Computed values

an O vacancy occupied by a single H atom in amorphous In-Ga-Zn-O (In:Ga:Zn = 5:1:3) (site mean, EF set to the CBM, μ values = ½E(O₂) and ½E(H₂)) was studied in HSE06 (relaxed in HSE06) (remark: a learned potential made the glass; not checked against measurements; some of its traps are shallow in r2SCAN, and may ionise in a larger cell), where its formation energy in charge state -1 equals 4.86 eV.